Simulation summary

Q: What does BEEF-vdW give for TiNbCN [#123] (constrained to the ZrNbCN lattice)?
A: The lowest optical phonon at the zone centre (negative if imaginary) is 153.4 cm⁻¹.

Task: estimate the PET-MAD-S 1.6 (machine-learned potential) result for RbKBr2 [Fm-3m] (on the lattice of RbKCl2).
Answer: lowest optical phonon at the zone centre (negative if imaginary) 115.1 cm⁻¹

Q: What does rVV10 give for ordered TiS1.25Te0.75 [#156]?
A: The lowest optical phonon at the zone centre (negative if imaginary) is 14.59 cm⁻¹.

Q: What does r²SCAN+D3(BJ) give for As2S2Se [#166]?
A: The lowest optical phonon at the zone centre (negative if imaginary) is -83.35 cm⁻¹.

Task: estimate the DFT-LDA result for Ti2ZnCl4 [#12] (at a pressure of 2 GPa).
Answer: lowest optical phonon at the zone centre (negative if imaginary) 20.51 cm⁻¹

Task: estimate the PET-OMAD-S (machine-learned potential) result for B1 hafnium nitride (shear strain of +1.8% between the [001] and [110] directions).
Answer: lowest optical phonon at the zone centre (negative if imaginary) 515.2 cm⁻¹

Q: What does GGA-PBEsol give for indium tantalate [#12]?
A: The lowest optical phonon at the zone centre (negative if imaginary) is 67.54 cm⁻¹, the mean electronic relative permittivity is 4.277 and the long-wavelength refractive index (mean over directions) is 2.068.

Task: estimate the PET-OMAD-S (machine-learned potential) result for Ge2CdS2Te [#156].
Answer: lowest optical phonon at the zone centre (negative if imaginary) 36.08 cm⁻¹